Simulation summary

LAK + Landauer transport predicts that the Σ33 (118)[1-10] symmetric tilt grain boundary in bcc Nb (remark: the same calculation in r2SCAN missed its lab check) has a specific resistance of 0.620 fΩ m², a mean electron reflection probability of 54.2 % and a Landauer conductance per area of 0.8738 ×10¹⁵ S/m².
PBEsol ΔSCF on r2SCAN+rVV10 geometries predicts that a C atom (in CH3Cl2Si; bonded to 3 H and Si) of reacted SiMeCl3 (split into CH3Cl2Si (on Ni and Si) and Cl (on Si)) on clean NiSi(010) slab (Miller indices referred to the Pnma cell with b shortest) (areal coverage of 0.89 per square nanometer) (remark: its lab check passed, but had no case like this; the thin slab distorts; the surface is metastable, as it has a lower form; other products may be lower) has a core-level C 1s binding energy (from the Fermi level, calibrated to one measured line) of 284.31 eV.
ωB97M-V//ωB97X-D3(BJ) predicts that the gas-phase dissociative electron attachment e⁻ + ZnCl(Me-amd) → Zn(Me-amd)⁻ (rearranged) + Cl (Me-amd: N,N'-dimethylacetamidinato) (remark: not checked against measurements) has a thermochemical threshold energy at 0 K of 3.33 eV.
DFT-PBEsol predicts that interstitial zinc (Znᵢ) diffusion in hexagonal lanthana (path: the lowest for long-range travel within one plane, charge 0) (remark: not checked against measurements) has a migration barrier of 1.30 eV, a migration volume (positive if pressure raises the barrier) of 25.1 Å³, a slope of the migration barrier with tensile biaxial strain in the (001) plane of 188 meV/%, a slope of the migration barrier with tensile strain under uniaxial stress along [100] (minimum over orientations) of -15 meV/% and a slope of the migration barrier with tensile strain under uniaxial stress along [100] (maximum over orientations) of 110 meV/%.
r2SCAN+rVV10 predicts that Gd-doped tetragonal (P42/nmc) Hf₀.₅Zr₀.₅O₂ with Gd on 12.5% of cation sites and compensating vacancies on 3.12% of O sites (no applied stress, one SQS realization with cell contents Hf₁₄Zr₁₄Gd₄O₆₂) (remark: the tetragonal cell is distorted, and is tetragonal only on average; nearer to cubic than to tetragonal) has an effective coordination number of Gd of 7.5, a mean bond length of Gd of 2.348 Å, an effective coordination number of Hf of 6.7, a mean bond length of Hf of 2.133 Å, an effective coordination number of Zr of 7.0 and a mean bond length of Zr of 2.167 Å.
transition-state theory on optB88-vdW//r2SCAN+rVV10 predicts that (2,4-dimethylpentadienyl)(ethylcyclopentadienyl)ruthenium adsorbed on a full inhibitor layer of butanethiol (bound by BuSH → C4H9S* + ½ H2; 5.7 per nm²), less one molecule per cell, on bare Ru(0001) slab (lateral cell area: 1.57 nm²) (remark: not checked against measurements; with estimated vibrations) has a log10 of the rate constant of molecular desorption in s⁻¹ (150 °C) of 10.4 and a log10 of the rate constant of molecular desorption in s⁻¹ (250 °C) of 12.1.
r2SCAN+rVV10 with HSE06 band edges gives Fe on Cd's site in wurtzite CdS (P63mc) (remark: less sure for a partly filled d or f shell; this method missed its lab check) a transition level above valence band (+1/0) of 1.17 eV and a transition level below conduction band (+1/0) of 1.06 eV.
ωB97M-V//ωB97X-D3(BJ) gives the process CF₃O(g) + e⁻ → COF₂(g) + F⁺(g) + 2e⁻ (parent molecule: trifluoromethoxy radical) (remark: not checked against measurements) a thermochemical threshold energy at 0 K of 18.51 eV.